DFT results

## InGaZnO₄ (amorphous, quench rate = 3 K/ps), Zn atom (bonded to 4 O at 1.87 to 2.04 Å), sample 3, generated by quenching, no defect introduced
r2SCAN meta-GGA results
remark: such values missed their lab check; a learned potential made the glass
C_Q (e²qQ/h) of ⁶⁷Zn: -26.3 MHz
asymmetry parameter of the nuclear quadrupole interaction: 0.36